Simulation summary

HSE06 on r²SCAN geometries run on amorphous In-Ga-Zn oxide (In:Ga:Zn = 5:1:6), O atom (bonded to 1 In and 3 Zn; 3.81 Å from the defect) at interstitial H (charge -1; as a hydroxyl; nearest metals Zn at 2.3 Å, Zn at 2.3 Å, Zn at 2.5 Å, In at 2.6 Å and Ga at 2.7 Å) (remark: such values missed their lab check; a learned potential made the glass; it may ionize in a larger cell; metals trap two of the electrons, and in HSE06 such forms are almost never as stable as charge +1; includes a lasting rearrangement of the glass) finished: nuclear quadrupole coupling constant C_Q of ¹⁷O = 1.60 MHz
r2SCAN run on amorphous In-Ga-Zn-O (In:Ga:Zn = 2:1:2), O atom (bonded to 2 Ga and 1 Zn; 2.79 Å from the defect) at an O vacancy holding one H (charge -1; as H on metal; the missing O was bonded to 1 In, 1 Ga and 2 Zn; nearest metals Ga at 1.5 Å, In at 1.9 Å, Zn at 2.2 Å, In at 3.0 Å and In at 3.6 Å) (remark: such values missed their lab check; a learned potential made the glass; metals trap two of the electrons, and in HSE06 such forms are almost never as stable as charge +1) finished: nuclear quadrupole coupling constant C_Q of ¹⁷O = 4.99 MHz, EFG asymmetry parameter η = 0.45
r²SCAN with semicore states run on InGaZnO₄ in a low-density amorphous state at 4.75 g/cm³, O atom (bonded to 1 In and 2 Ga at 1.81 to 2.22 Å), defect-free, melt-quenched sample 2 (remark: such values missed their lab check; a learned potential made the glass) finished: nuclear quadrupole coupling constant C_Q of ¹⁷O = 5.44 MHz
LAK on r²SCAN geometries run on amorphous In-Ga-Zn-O (In:Ga:Zn = 4:1:1), O atom (bonded to 3 In and 1 Zn; 2.72 Å from the defect) at interstitial H (charge +1; as a hydroxyl; nearest metals In at 2.7 Å, Ga at 2.7 Å, In at 2.7 Å, In at 2.8 Å and In at 2.9 Å) (remark: such values missed their lab check; a learned potential made the glass) finished: nuclear quadrupole coupling constant C_Q of ¹⁷O = 1.05 MHz
LAK on r²SCAN geometries run on amorphous In-Ga-Zn oxide (In:Ga:Zn = 3:1:2), O atom (bonded to 2 In and 1 Ga at 1.88 to 2.13 Å), defect-free, quenched sample 7 (remark: such values missed their lab check; a learned potential made the glass) finished: nuclear quadrupole coupling constant C_Q of ¹⁷O = 3.02 MHz
r2SCAN run on amorphous In-Ga-Zn-O (In:Ga:Zn = 1:2:1), O atom (bonded to 2 Ga and 1 Zn; 3.15 Å from the defect) at interstitial H (charge +1; as a hydroxyl; nearest metals Ga at 2.4 Å, Ga at 2.4 Å, Ga at 2.7 Å, Ga at 2.8 Å and Ga at 3.2 Å) (remark: such values missed their lab check; a learned potential made the glass; includes a lasting rearrangement of the glass) finished: nuclear quadrupole coupling constant C_Q of ¹⁷O = 2.95 MHz, EFG asymmetry parameter η = 0.86